We ran r2SCAN+rVV10 on P4<sub>2</sub>/ncm AuI (001) with a Fm-3m MgO (100) overlayer and found that its separation work is 0.326 J m⁻², its closest atomic contact across the interface is 3.40 angstrom and its interface dipole potential is -0.189 eV.